* Mo substituting for one Si atom in the outermost atomic layer of Si-terminated NiSi2(111), Mo displaced from the lattice site after relaxation: BEEF-vdW on rescaled rev-vdW-DF2 geometries (remark: the same calculation in rev-vdW-DF2 missed its lab check on pure metals) substitution energy E_sub (Mo on the Si site, elemental solid reference states) 0.23 eV, segregation energy relative to the equivalent site 4.6 Å below the surface (negative if this site is favored) -0.36 eV
* amorphous HfO2 with 6.7 OH per 100 Å² of surface, reaction O-H* + Hf(NMe2)4 → O-Hf(NMe2)3* + HNMe2 (Hf(NMe2)4 = tetrakis(dimethylamido)hafnium) at a full inhibitor layer of trimethoxy(phenyl)silane (bound by SiPh(OMe)3 + H* → SiC8H11O2* + CH4O; 2.5 per nm²), less one molecule per cell,, 1.19 nm² of surface per supercell: HSE06-D3(BJ)//r2SCAN+rVV10 (remark: not checked against measurements; a surface atom is drawn up, over an unknown barrier; one patch of a glass that a learned potential made; the reference layer relaxed to a lower form) energy of the adsorbed products relative to the separated reactants -0.80 eV, reaction energy from the separated reactants to the separated products -0.75 eV
* gas-phase dissociation IrCp(SMe2)⁻ → Ir(SMe2)⁻ + Cp: ωB97M-V//ωB97X-D3(BJ) (remark: not checked against measurements; a ground state's spin is unsure) energy change on dissociation at 0 K 3.75 eV
* O at an interstitial site in the Σ9(114)[1-10] symmetric tilt grain boundary of bcc W, 1 O atom per 0.21 nm² of GB, loaded normal to the GB at 0 K, lateral dimensions fixed, 34-site bicrystal, minimum width 4.5 Å, GB spacing 13 Å, strain relative to the clean bicrystal length, tension positive: r²SCAN normal stress σ at a strain of 14.25% 27.7 GPa
* Si3N4(0001) (β phase, NH2: 6.0 nm⁻², NH: 6.0 nm⁻²), C atom (in C2F3O2, which has no bond to the surface; bonded to 2 O and C) of reacted CF3COOH (split into C2F3O2 (with no bond to the surface) and H (on N)), adsorption density 0.67 nm⁻²: r2SCAN ΔSCF on r2SCAN+rVV10 geometries (remark: not checked against measurements; other products may be lower; less sure, as electrons probably drifted into a level that the hole pulls down) C 1s BE shift (reference: C attached to C and 2 O in CF3COOH vapor) -4.01 eV, C 1s final-state shift vs. C with 2 O and one C as nearest neighbors in CF3COOH vapor -1.47 eV
* a-In–Ga–Zn–O with cation ratio In:Ga:Zn = 2:1:1, In atom (bonded to 4 O and 1 H; to 5 O without the defect; 2.31 Å from the defect) at an O vacancy holding one H (charge -1; as H on metal; the missing O was bonded to 2 In and 2 Zn; nearest metals Zn at 1.5 Å, Zn at 2.1 Å, In at 2.5 Å, In at 2.5 Å and In at 2.9 Å): r²SCAN (remark: not checked against measurements; a learned potential made the glass; it may ionize in a larger cell; metals trap two of the electrons, and in HSE06 such forms are almost never as stable as charge +1; includes a lasting rearrangement of the glass; without the cell's charged background, about 0.2 eV higher per unit of positive charge; with the core hole its sign may differ) In 1s binding energy shift without final-state effects, relative to the In average in the defect-free film 0.37 eV, In 1s binding energy shift without final-state effects, relative to the same atom in the absence of the defect 0.23 eV
* a-In–Ga–Zn–O with cation ratio In:Ga:Zn = 3:1:1, O atom (bonded to 2 In and 1 Zn; 3.71 Å from the defect) at an O vacancy holding one H (charge +1; as H on metal; the missing O was bonded to 2 In and 1 Zn; nearest metals In at 1.9 Å, In at 2.2 Å, Zn at 3.0 Å, Ga at 3.2 Å and In at 3.7 Å): r²SCAN (remark: not checked against measurements; a learned potential made the glass; includes a lasting rearrangement of the glass; without the cell's charged background, about 0.2 eV higher per unit of positive charge; with the core hole its sign may differ) O 1s binding energy shift without final-state effects, relative to the O average in the defect-free film -0.32 eV, O 1s binding energy shift without final-state effects, relative to the same atom in the absence of the defect 0.10 eV
* a-Al2O3/a-InGa3Zn2O8 interface with a nearby oxygen vacancy, site in the amorphous Al2O3 film, 3.2 Å off interface 1, CN = 4 (Al): HSE (remark: one site in one model) total spin moment in charge state +2 0.00 μB, d(Al–Al), shortest across the vacancy in the +2 charge state 3.25 Å